DFT results

amorphous HfO2 surface bearing 6.7 OH groups per nm², reaction O-H* + Hf(NMe2)4 → O-Hf(NMe2)3* + HNMe2 (Hf(NMe2)4 = tetrakis(dimethylamido)hafnium) at a full inhibitor layer of iodoethane (bound by EtI → C2H5* + I*; 1.7 per nm²), 1.19 nm² supercell, gas pressure 10 Pa by transition-state theory on rev-vdW-DF2//r²SCAN+rVV10 (remark: not checked against measurements; one patch of a glass that a learned potential made; other bonds change too; with estimated vibrations) -> log10 of the rate constant of the reverse reaction in s⁻¹ at 250 °C 9.5, E_A (Arrhenius) for volatile product desorption at 250 °C 0.72 eV, log10 k_des (k_des in s⁻¹) for the gaseous product at 250 °C 12.3, log10 of the reactive uptake coefficient at 250 °C 0.0